Crystal, Symmetry, System, Theory, Remark, Result
MgCo6GaC2, Fm-3m, "neutral Co-on-Mg antisite, 40-atom cell", HSE06 hybrid DFT, doubtful, net spin moment of the cell 34.08 μB
Y3RuO6, R-3, "neutral antisite Y on the Ru sublattice (Y_Ru) (site 1 of 2), 40-site supercell", DFT (PBEsol), -, net spin moment of the cell 3 μB; largest spin moment on one atom 0.896 μB